Calculated properties

## hafnium disulfide (P21/m)
r2SCAN meta-GGA results
vibrational Helmholtz free energy at 50 K: 40 meV/atom
vibrational Helmholtz free energy at 100 K: 37 meV/atom
vibrational Helmholtz free energy at 200 K: 22 meV/atom
vibrational Helmholtz free energy at 298 K: -3 meV/atom
vibrational Helmholtz free energy at 600 K: -121 meV/atom
vibrational Helmholtz free energy at 1000 K: -336 meV/atom

## FeTiO3 (P1)
r²SCAN+U and HSE06 results
remark: signs depend on the cell's orientation
e11 coefficient: 0.28 C/m²
e12 coefficient: -0.03 C/m²
e13 coefficient: 0.15 C/m²
e14 coefficient: 0.09 C/m²
e15 coefficient: -0.14 C/m²
e16 coefficient: 0.12 C/m²